Q: What does r2SCAN+rVV10 give for AlN (wurtzite), Sr content 8.33% and Zr content 8.33% of cation sites (0 GPa, Al$_{40}$Sr$_4$Zr$_4$N$_{48}$ quasirandom supercell, single configuration) (remark: not checked against measurements)?
A: The a-axis lattice constant is 3.219 angstrom and the unit-cell dimension along the c axis is 5.093 angstrom.

Task: estimate the hybrid DFT (HSE06) result for substitutional gallium on the arsenic site (GaAs) in α-As$_2$Te$_3$ in C2/m, #12 (Wyckoff position 4i, 6-fold coordinated by Te, average bond length 2.88 Å).
Answer: nearest-neighbour Ga–Te distance, charge state 0 2.60 angstrom and Ga dopant offset from the lattice site at q = 0 0.83 angstrom

Q: What does DFT (r2SCAN) give for an O atom (bonded to 2 In and 2 Ga; 2.61 Å from the defect) at an O vacancy (charge 0; the missing O was bonded to 1 In and 3 Ga; nearest metals In at 1.8 Å, Ga at 1.9 Å, Ga at 2.3 Å, Ga at 2.3 Å and Ga at 3.2 Å) in amorphous In-Ga-O with In:Ga = 1:2 (remark: not checked against measurements; a learned potential made the glass; with the core hole its sign may differ)?
A: The initial-state chemical shift of the O 1s binding energy from its mean in the defect-free film is 0.55 eV and the O 1s BE shift (initial state only, same atom, defective minus pristine) is 0.29 eV.

Q: What does transition-state theory on rev-vdW-DF2//r2SCAN+rVV10 give for tetrakis(dimethylamido)hafnium adsorbed on bare C54-TiSi2(001) (1.57 nm² cell) (remark: not checked against measurements; the slab has a lower form)?
A: The Arrhenius activation energy of molecular desorption at 250 °C is 3.09 eV, the 150 °C rate constant for desorption as the intact molecule, as log10(k/s⁻¹) is -13.1, the 250 °C rate constant for desorption as the intact molecule, as log10(k/s⁻¹) is -6.0, the 350 °C rate constant for desorption as the intact molecule, as log10(k/s⁻¹) is -1.3 and the 450 °C rate constant for desorption as the intact molecule, as log10(k/s⁻¹) is 2.1.

Q: What does r2SCAN-D4/SMD//B3LYP-D4 with 12 explicit outer waters give for SO$_4$²⁻ binding to [Ru(H$_2$O)$_6$]³⁺ in water to give [Ru(SO$_4$)(H$_2$O)$_5$]⁺ with release of H$_2$O (ligand, in any protonation state: sulfate) (remark: the same calculation in ωB97M-V/SMD missed its lab check; the method's mean absolute error on like measurements is 1.9 log units; a structure keeps a stray imaginary mode)?
A: The base-10 logarithm of the binding constant K at 25 °C is 5.2.

Task: estimate the RPBE//rev-vdW-DF2 result for an adlayer of acac on Si-terminated CoSi2(111) (1.12 nm² cell, acac: acetylacetonate) (remark: not checked against measurements; the surface itself rearranges; the thin slab's top layer has slid).
Answer: average formation energy per adsorbate at a coverage of 4.5 nm⁻², relative to gas-phase CH$_4$, H$_2$O and H$_2$ 7.15 eV and average formation energy per adsorbate at a coverage of 5.4 nm⁻², relative to gas-phase CH$_4$, H$_2$O and H$_2$ 7.65 eV

Q: What does rev-vdW-DF2 give for rutile-type VF$_2$ (remark: has imaginary modes; open d shells are described poorly without a U; only collinear orders in a small cell were searched)?
A: The net magnetic moment per f.u. is 0.00 μ_B and the largest atomic magnetic moment is 2.65 μ_B.

Task: estimate the HSE06 at r2SCAN's lattice result for the carbon-boron pair (CO–BSi) in low quartz (SiO$_2$) (charge +1, C1 symmetry, local vibrational mode: the highest of 4, mainly a stretch of O-C) (remark: its lab check passed, but had no case like this).
Answer: ω$_{harm}$ 1563 1/cm

Q: What does r2SCAN ΔSCF on r2SCAN+rVV10 geometries give for a Ga atom (in C2H5Ga; bonded to C, and to O and 2 Ir of the surface) of reacted GaEt3 (split into C2H5Ga (on Ir and O), C2H5 (on O) and C2H5 (on Ir)) on Ir(111), with a quarter layer of O in fcc hollows (2×2) (coverage 0.98 per nm²) (remark: its lab check passed, but had no case like this; its calibration, in a metal, may not carry over; other products may be lower)?
A: The binding energy E$_b$ of the gallium 2p3/2 level with respect to the Fermi energy after calibration to one experimental line is 1116.08 eV.

Q: What does HSE06 on r2SCAN geometries give for an H atom (neighbours Ga at 1.57 Å (which has 3 O), Zn at 2.10 Å (3 O); nearest O at 2.36 and 2.58 Å) at an O vacancy holding two H (charge 0; as two H on metals; the missing O was bonded to 1 In, 1 Ga and 2 Zn; nearest metals In at 1.9 Å, Zn at 2.4 Å, Zn at 2.4 Å, Ga at 2.7 Å and Zn at 3.4 Å) in a-In–Ga–Zn–O with cation ratio In:Ga:Zn = 1:1:2 (remark: such values missed their lab check, which had only other elements; a learned potential made the glass; includes a lasting rearrangement of the glass)?
A: The ²H quadrupole coupling constant C_Q is 0.067 MHz and the quadrupole asymmetry parameter η is 0.16.

Task: estimate the transition-state theory on rev-vdW-DF2//r2SCAN+rVV10 result for the reaction Hf(NMe2)4 → HfC8H24N4(H)* (in which the surface's O-H bond parts, with what it took from the surface in brackets; Hf(NMe2)4 = tetrakis(dimethylamido)hafnium) at a full inhibitor layer of hexamethyldisilazane (bound by SiMe3(NHSiMe3) + H* → SiC3H9* + SiC3H11N; 2.5 per nm²) on amorphous HfO$_2$ with 6.7×10¹⁴ OH/cm² (1.19 nm² slab cell, gas phase at 10 Pa) (remark: not checked against measurements; one patch of a glass that a learned potential made; with estimated vibrations).
Answer: Arrhenius E$_a$ of the reaction from the adsorbed state at 250 °C 0.35 eV, common logarithm of the forward reaction rate coefficient (per second, from the adsorbed state) at 250 °C 7.5 and log10(forward TOF / s⁻¹) at 250 °C, without the back reaction -4.7

Task: estimate the a collision-limit estimate on PBE0-D3(BJ) with Lindemann falloff result for the gas-phase reaction CH3N(CH3)CHO → CH3N(CH3)CO + H (remark: not checked against measurements).
Answer: log10 of the upper limit to the rate constant in s⁻¹ at 300 °C in 100 Pa of N$_2$ -17.8

Task: estimate the r2SCAN+rVV10//rev-vdW-DF2 result for the sublimation 1/2 Ga2(NMe2)4(Me)2(s) → GaC5H15N2(g) (molecular crystal, space group P21/c, 4 formula units per primitive cell, an ordered model of a disordered crystal) (remark: the same calculation in rev-vdW-DF2 missed its lab check on differences between like compounds).
Answer: vibrationless sublimation energy Δ$_{sub}$E at 0 K 148.5 kJ/mol and enthalpy change on sublimation at 298 K 143.2 kJ/mol

Q: What does DFT (r2SCAN) give for one impact of a neutral 15 eV Ar atom on bare Mo(110) surface (incident along the normal, on a line that passes 0.87 Å from Mo at the top and 0.84 Å from Mo 2.1 Å below the top, slab at 0 K, at the moment of the greatest force on the projectile) (remark: not checked against measurements; one trajectory, not a mean)?
A: The potential energy change ΔE$_{pot}$ from the resting slab and far-off projectile is 9.68 eV.

Task: estimate the DFT (r2SCAN) result for an O atom (bonded to 1 In, 1 Ga and 1 Zn; 3.79 Å from the defect) at interstitial H (charge -1; as H on metal; nearest metals Ga at 1.6 Å, Ga at 2.0 Å, Zn at 2.6 Å, Zn at 3.1 Å and In at 3.3 Å) in amorphous In-Ga-Zn oxide (In:Ga:Zn = 2:1:3) (remark: not checked against measurements; a learned potential made the glass; usually not the lowest form at this charge; without the cell's charged background, about 0.2 eV higher per unit of positive charge; with the core hole its sign may differ).
Answer: initial-state chemical shift of the O 1s binding energy from its mean in the defect-free film -0.83 eV and O 1s BE shift (initial state only, same atom, defective minus pristine) -0.15 eV

Task: estimate the DFT (r2SCAN) result for an O atom (bonded to 3 Ga; 3.87 Å from the defect) at interstitial H (charge -1; as a hydroxyl; nearest metals Ga at 2.3 Å, Zn at 2.5 Å, Ga at 2.6 Å, In at 2.8 Å and In at 2.8 Å) in a-In–Ga–Zn–O with cation ratio In:Ga:Zn = 3:2:1 (remark: not checked against measurements; a learned potential made the glass; metals trap two of the electrons, and in HSE06 such forms are almost never as stable as charge +1; includes a lasting rearrangement of the glass; without the cell's charged background, about 0.2 eV higher per unit of positive charge; with the core hole its sign may differ).
Answer: initial-state chemical shift of the O 1s binding energy from its mean in the defect-free film 0.04 eV and O 1s BE shift (initial state only, same atom, defective minus pristine) -0.17 eV

Q: What does ωB97M-V//ωB97X-D3(BJ) give for gaseous MgH(OEt) (name: ethoxohydridomagnesium)?
A: The proportion of O 2p character in the vertically ionised molecular orbital is 72 %, the proportion of H 1s character in the vertically ionised molecular orbital is 18 %, the proportion of C 2p character in the vertically ionised molecular orbital is 7 % and the rms radius of the orbital vacated by ionization without geometry relaxation is 1.3 angstrom.

Task: estimate the transition-state theory on rev-vdW-DF2//r2SCAN+rVV10 result for the reaction SiH4(g) → SiH3* + H* (dissociative adsorption) at the two atoms of one dimer (bare Si and bare Si) on clean Si(001)-2x1, one subsurface As just under the site (periodic surface cell, 2.36 nm²) (remark: r2SCAN+rVV10 missed its lab check on barriers).
Answer: log₁₀ of the rate of crossing the barrier from the gas, per free site, in s⁻¹, at p = 1 Torr and T = 400 °C 1.9, log₁₀ of the rate of crossing the barrier from the gas, per free site, in s⁻¹, at p = 1 Torr and T = 600 °C 2.2, log₁₀ of the rate of crossing the barrier from the gas, per free site, in s⁻¹, at p = 1 Torr and T = 800 °C 2.4, log₁₀ of the rate of crossing the barrier from the gas, per free site, in s⁻¹, at p = 1 Torr and T = 1000 °C 2.6, log10 k$_{ads}$→TS (k in s⁻¹) at 400 °C 9.3 and log10 k$_{ads}$→TS (k in s⁻¹) at 600 °C 10.0

Q: What does RPBE give for an yttrium interstitial (Y$_\text{i}$) in cubic Al$_2$Y in Fd$\bar{3}$m, #227 (remark: not checked against measurements; its lowest form is Y on Al's site plus Al interstitial)?
A: The E$_f$,eff (300 °C, stoichiometric composition) is 4.54 eV and the E$_b$ for Y on Al's site and Al interstitial (energy released on pairing) is 0.78 eV.

Q: What does ωB97M(2)//PBE0-D3(BJ) give for the gas-phase reaction Mo(EtCp)2H2 + H2 → Mo(EtCp)H3 + EtCpH (remark: not checked against measurements; the saddle lies below the separated products; the products need a change of spin; oxidative addition wasn't searched)?
A: The one-step activation enthalpy at 298 K relative to the separated reactants is 296.9 kJ/mol.

Q: What does DFT (r2SCAN) give for solute N at the Mo(110)/bcc-Ta(110) CSL heterointerface (A = 0.63 nm² per solute, coincidence lattice of 9:8 surface meshes, azimuthal rotation 19.5°, Ta strained by 1.1% and 1.1%) (remark: not checked against measurements; an idealized interface, with no sites tried inside the Ta; an atom of the conductor has entered the other material)?
A: The free-surface segregation energy from an interstitial site in bulk Mo (negative if bound) (solute on the Ta fracture surface) is -3.94 eV.

Task: estimate the optB88-vdW//rev-vdW-DF2 result for the dissociation of adsorbed HI into adsorbed H and I on Al/Rh-terminated RhAl(110) (remark: the same calculation in rev-vdW-DF2 missed its lab check; the saddle is mainly another motion than the bond's breaking).
Answer: E$_{TS}$ − E$_{IS}$, with the adsorbed reactant as initial state 0.01 eV and transition-state energy relative to the gas-phase reactant -0.62 eV

Q: What does HSE06 (relaxed in HSE06) give for nitrogen incorporated in place of oxygen in an amorphous oxide of In, Ga and Zn in the atomic ratio 5:1:6 (O site, first coordination shell in the undefected structure: 3 In at 2.14, 2.20, 2.21 Å) (remark: a learned potential made the glass; not checked against measurements, and a related check on crystals missed; one site in one model)?
A: The (0/+1) thermodynamic transition level below the conduction band edge is -0.05 eV, the (-1/0) thermodynamic transition level below the conduction band edge is 0.57 eV, the (-1/+1) thermodynamic transition level above the valence band edge is 1.98 eV, the (0/+1) thermodynamic transition level above the valence band edge is 2.29 eV and the (-1/0) thermodynamic transition level above the valence band edge is 1.67 eV.

Q: What does r2SCAN+rVV10 with PBEsol's Born charges and ε∞ give for perovskite CaHfO3 ((111) film at 0% biaxial strain, space group P21/c, pseudocubic axes a ≤ b ≤ c, single domain at 0 K and fixed strain) (remark: not checked against measurements)?
A: The out-of-plane dielectric constant between fields of ±1 MV/cm is 28.4, the induced OOP polarization at a bias field of 1 MV/cm is 2.43 μC/cm2 and the energy-storage density W at 1 MV/cm normal to the film is 1.20 J/cm³.

Q: What does DFT (PBEsol) give for hexagonal Zr$_3$O in P6$_3$22, #182 (crystal structure from r2SCAN)?
A: The ballistic conductance per unit area across the (0001) plane is 0.555 ×10¹⁵ S/m², the ballistic conductance per unit area across the (10$\bar{1}$0) plane is 0.271 ×10¹⁵ S/m², the ballistic conductance per unit area across the (11$\bar{2}$0) plane is 0.273 ×10¹⁵ S/m² and the ballistic conductance per unit area across the (10$\bar{1}$1) plane is 0.454 ×10¹⁵ S/m².

Task: estimate the RPBE result for Ru 3-atom cluster supported on TiN(111) with a complete F layer occupying the next layer of N sites (most stable isomer identified, with any surface reaction) (remark: the same calculation in r2SCAN+rVV10 missed its lab check; it reacts with the surface, and a lower structure may well be missing; an idealized termination).
Answer: energy released per atom when isolated adatoms aggregate into the cluster (positive if exothermic) 1.50 eV, formation energy per atom relative to the bulk metal 2.55 eV and E$_{bind}$ per atom, free-atom reference (positive = stable) 3.43 eV

Q: What does LAK give for Cl substituting for O in amorphous HfO$_2$ sandwiched between Ru(0001) electrodes (interface 1, 1.9 Å from the electrode's outermost plane, site bonded to 3 Hf and 1 Ru, 10.5×10¹³ /cm²) (remark: one site in one model; includes another atom's leaving its site)?
A: The defect-to-electrode electron transfer (Bader charge analysis) is 0.43 and the chlorine Bader charge is -0.67 e.

Task: estimate the BEEF-vdW on rev-vdW-DF2 geometries result for an ordered monolayer of the phosphonic acid C18H39O3P (R-PO(OH)2 → RPO3H* + H*, R = octadecyl, H* on a surface anion) on clean α-Al$_2$O$_3$(0001) surface (2-molecule cell, 3.41 molecules/nm²) (remark: not checked against measurements; protons moved, so the layer isn't quite the equation's product; includes a rearrangement of the surface).
Answer: ΔE$_{rxn}$ per molecule (vs uncoated surface + gas, negative if favourable) -4.49 eV

Task: estimate the ωB97M-V//ωB97X-D3(BJ) result for gaseous RhH(acac)(NH2) (acac: acetylacetonate).
Answer: ground-state spin degeneracy 2S+1 1

Task: estimate the rev-vdW-DF2 result for the reaction Ta(N(CH3)2)2(NH)* → Ta(N(CH3)2)(NH)* + N(CH3)2* on N-terminated ε-TaN(10-11) (remark: this method puts whole depositions too far uphill).
Answer: energy of reaction with all species adsorbed separately 0.34 eV

Q: What does B2GP-PLYP-D3(BJ)//ωB97X-D3(BJ) give for the gas-phase dissociative ionization e⁻ + BCl3(NHMe2) → BCl3 + HNMe2⁺ + 2 e⁻ (remark: not checked against measurements)?
A: The E$_{th}$ (thermochemical, 0 K) is 9.54 eV.

Q: What does r2SCAN ΔSCF give for a metal with a share of the trapped electrons at interstitial H (charge -1; with two electrons trapped on metals) in a-In–Ga–Zn–O with cation ratio In:Ga:Zn = 2:1:1 (remark: not checked against measurements; a learned potential made the glass; without the cell's charged background, about 0.2 eV higher per unit of positive charge; most sites may ionize in a larger cell; some sites aren't minima in HSE06; most sites include a lasting rearrangement of the glass; most sites are probably less stable than at charge +1)?
A: The average In 3d chemical shift at 36 indium sites from the mean indium binding energy in the defect-free film is -0.35 eV, the In 3d XPS binding-energy shift from the element's average in the defect-free film (lowest of 36 sites occupied by In) is -0.96 eV, the In 3d core-level binding energy shift relative to the In average in the defect-free film (maximum over 36 sites where the atom is In) is 0.18 eV, the average In 3d binding energy shift of the 9 In atoms coordinated by 3 O, with respect to the In average in the defect-free film is -0.30 eV, the average In 3d binding energy shift of the 20 In atoms coordinated by 4 O, with respect to the In average in the defect-free film is -0.34 eV and the average In 3d binding energy shift of the 7 In atoms coordinated by 5 O, with respect to the In average in the defect-free film is -0.46 eV.